DFT results

With TASK on r2SCAN geometries, we obtain for heavily doped SiGe (F-43m) with 0.926% substitution of Si by Bi ([Bi] = 2.2×10²⁰ cm⁻³) (ordered alloy, periodic array of neutral dopants, at the undoped r2SCAN lattice, no spin-orbit coupling) (remark: not checked against measurements) a shift of the lowest split CBM level upon doping of -0.058 eV, a CB-edge spectral weight in the lowest split level of 45 %, a shift with doping of the next-to-lowest level of the split conduction band minimum (CBM) of -0.017 eV and a fraction of conduction-band-edge spectral weight in the second lowest of the split levels of 49 %.

Calculations on perovskite KNbO3 ((001) film at +3% biaxial strain, space group Amm2) with DFT (PBEsol) (remark: not checked against measurements) yield a total-energy difference (strained minus stress-free cell) of 44.6 meV per formula unit and a mean biaxial stress (negative if compressive) of 3.9 GPa.

Calculations on 1L-WSSe on 1L-MoSe2 (AbA/CaC, Se-W-S bottom to top) (sites lettered from the bottom, anions in capitals, strained to a common lattice) with optB86b-vdW (remark: not checked against measurements) yield a ΔV (top vacuum − bottom vacuum) of -637.0 mV, a rigid-layer shear mode frequency of 16.4 1/cm and an interlayer breathing mode of rigid layers of 27.8 1/cm.

With RPBE on rescaled r2SCAN geometries, we obtain for a substrate-free layer, 0.24 nm thick, parallel to the (111) plane of scandium trialuminide (Al3Sc) in Pm-3m (1 atomic layer) a DOS at EF of 0.955 states/(eV atom).

With DFT (r2SCAN), we obtain for an H atom (neighbours Ga at 1.58 Å (which has 3 O), Zn at 1.94 Å (3 O); nearest O at 2.59 and 2.81 Å) at an O vacancy holding two H (charge +2; as one H on metal and a hydroxyl; the missing O was bonded to 1 In, 1 Ga and 2 Zn; nearest metals Ga at 1.8 Å, Zn at 2.1 Å, In at 2.5 Å, Zn at 2.9 Å and Zn at 3.5 Å) in amorphous indium gallium zinc oxide with an atomic ratio of In:Ga:Zn = 4:2:3 (remark: such values missed their lab check, which had only other elements; a learned potential made the glass) a C_Q(²H) of 0.073 MHz and an asymmetry parameter η of the electric field gradient tensor of 0.28.

Calculations on the gas-phase dissociative electron attachment e⁻ + AsCl2(OtBu) → AsCl(OtBu)⁻ + Cl with ωB97M-V//ωB97X-D3(BJ) (remark: not checked against measurements) yield a thermochemical threshold at 0 K of 1.94 eV.

Calculations on 2H-WSe2 (space group P63/mmc) with Ta replacing 4.17% of the W atoms (6.7×10²⁰ cm⁻³) (bulk layered crystal, periodic array of neutral dopants, at the undoped r2SCAN+rVV10 lattice, no spin-orbit coupling) with TASK on r2SCAN+rVV10 geometries (remark: not checked against measurements) yield a band velocity at EF normalised to the undoped value after correction for band folding by the dopant array of 0.95, a band-unfolding weight on the Fermi surface of 81 %, a relative Ta weight in the band's Fermi-surface states of 6.6 % and a contribution of the replaced host atom to the band at the Fermi surface before doping of 3.1 %.

With hybrid DFT (HSE06), we obtain for polar orthorhombic HfO2 (space group 29) with cation-site Ni at 3.12% and compensating O vacancies on 1.56% of the O sublattice (stress-free, one quasi-random Hf31NiO63 cell, single domain, axis 1 the long one and 3 along the polarization as counted from fluorite) (remark: not checked against measurements) a piezoelectric tensor component e33 of -1.18 C/m2, a piezoelectric tensor component e31 of -1.72 C/m2, a piezoelectric tensor component e32 of -1.34 C/m2, a piezoelectric tensor component e15 of -0.30 C/m2 and a piezoelectric tensor component e24 of 0.50 C/m2.

With scalar-relativistic CCSD(T), we obtain for an isolated pair of neutral B and Ag atoms (lowest electronic state found, relative to the separate atoms) (remark: not checked against measurements) a pair potential V(r) at r = 0.125 Å of 10714.7 eV, a pair potential V(r) at r = 0.15 Å of 7780.4 eV, a pair potential V(r) at r = 0.2 Å of 4607.7 eV, a pair potential V(r) at r = 0.25 Å of 2926.0 eV, a pair potential V(r) at r = 0.3 Å of 1922.3 eV and a pair potential V(r) at r = 0.35 Å of 1307.9 eV.

With transition-state theory on rev-vdW-DF2//r2SCAN+rVV10, we obtain for MoO2Br2 adsorbed on a full inhibitor layer of bis(dimethylamino)dimethylsilane (bound by SiMe2(NMe2)2 → SiC6H17N2* + ½ H2; 2.0 per nm²), less one molecule per cell, on clean Mo(110) (1.54 nm² cell, gas at 10 Pa) (remark: not checked against measurements; with estimated vibrations) a log10(equilibrium coverage) of the molecularly adsorbed species at 400 °C, as a fraction of sites and with reactions neglected of 0.0.

Calculations on a C atom (bonded to 3 H and N) of intact adsorbed MeNH2 on clean Rh(111) (coverage 1.01 per nm²) with r2SCAN on r2SCAN+rVV10 geometries yield a ground-state partial charge on C from Bader analysis of 0.30 e, a Q_Bader of C (final state, incl. core-hole charge) of -0.81 e and an increase in the adsorbate's Bader electron population with the core hole (an overestimate of the charge transfer) of 0.40.

With r2SCAN-D4//ωB97X-D3(BJ), we obtain for the Si(CH3)3 + OH abstraction channel of the gas-phase O + SiH(CH3)3 reaction a ΔHr(T = 298 K) of -57.8 kJ mol⁻¹.

Calculations on the asymmetric 27.8° grain boundary (2 -8 7)/(-10 4 1) (Σ13) in fluorite PtAl2 with PBEsol + SOC + Landauer transport (remark: the same calculation in r2SCAN missed its lab check on pure metals' clean boundaries; may depend on the cell's size; may not be converged) yield a RA product of 1.02 fΩ m², a ⟨R⟩ for electrons impinging from the (2 -8 7) grain of 46.8 %, a ⟨R⟩ for electrons impinging from the (-10 4 1) grain of 47.4 % and an area-normalized Landauer conductance of 0.4602 ×10¹⁵ S/m².

With r2SCAN ΔSCF on HSE06 geometries, we obtain for an O atom (bonded to 1 Si at 1.60 Å and 1 Hf at 1.96 Å with an angle of 146°; 0.7 Å into the amorphous HfO2 from the SiO2/HfO2 interface nearest the channel's lower face) in a stack of HfO2/SiO2 on Si(001) (model 2) (remark: atoms' shifts narrowly missed their lab check; one small model of the interface; includes this model's interface dipole) a ΔEB(O 1s) relative to the average inside the amorphous SiO2 on the upper channel face of -1.90 eV.

With ωB97M-V//ωB97X-D3(BJ), we obtain for the gas-phase addition MoO2Cl2 + H2 → Mo(OH)2Cl2 (remark: not checked against measurements) an enthalpic barrier at 298 K from infinitely separated reactants along the singlet reaction path of 210.5 kJ mol⁻¹.

With RPBE, we obtain for H adatom on a bare RuO2(110) slab (coverage 0.85 per nm²) (remark: the same calculation in r2SCAN+rVV10 missed its lab check; the slab's magnetism is unchecked) an adsorption energy E_ads (negative = exothermic) of -3.21 eV and an E_ads (vs. ½ H2) of -0.93 eV.